{"formula": "Ti2FeIr2PdZn2", "sg": "P-4m2", "xc": "PBEsol+DMFT", "highest long-lived on-site d-electron moment in the paramagnetic (PM) phase [μB]": 0.155, "largest instantaneous d-shell moment m_inst [μB]": 1.723, "quasiparticle mass renormalisation": 1.138}
{"formula": "Ba2FePbO6", "sg": "Fm-3m", "case": "at 3 GPa", "xc": "PBEsol+DMFT", "remark": "not the ground state", "highest long-lived on-site d-electron moment in the paramagnetic (PM) phase [μB]": 3.696, "largest instantaneous d-shell moment m_inst [μB]": 3.864}
{"formula": "Fe5GaGe2", "sg": "No. 139", "xc": "PBEsol+DMFT", "highest long-lived on-site d-electron moment in the paramagnetic (PM) phase [μB]": 2.277, "largest instantaneous d-shell moment m_inst [μB]": 2.558}
{"formula": "Mn3Al5", "sg": "No. 65", "case": "biaxial ε∥ = +0.75%, (001) plane", "xc": "PBEsol+DMFT", "highest long-lived on-site d-electron moment in the paramagnetic (PM) phase [μB]": 2.357, "largest instantaneous d-shell moment m_inst [μB]": 2.819}
{"formula": "CaCuO2", "sg": "No. 65", "case": "+1% axial strain in the [001] direction", "xc": "PBEsol+DMFT", "highest long-lived on-site d-electron moment in the paramagnetic (PM) phase [μB]": 0.779, "largest instantaneous d-shell moment m_inst [μB]": 0.915}
{"formula": "La3Ru2Al3", "sg": "No. 12", "xc": "PBEsol+DMFT", "highest long-lived on-site d-electron moment in the paramagnetic (PM) phase [μB]": 0.074, "largest instantaneous d-shell moment m_inst [μB]": 1.464, "quasiparticle mass renormalisation": 1.059}
{"formula": "MgCrF5", "sg": "C2/c", "xc": "PBEsol+DMFT", "highest long-lived on-site d-electron moment in the paramagnetic (PM) phase [μB]": 2.939, "largest instantaneous d-shell moment m_inst [μB]": 3.018}
{"formula": "MoTe2", "sg": "P21/m", "case": "at 2 GPa", "xc": "PBEsol+DMFT", "highest long-lived on-site d-electron moment in the paramagnetic (PM) phase [μB]": 0.087, "largest instantaneous d-shell moment m_inst [μB]": 1.752, "quasiparticle mass renormalisation": 1.079}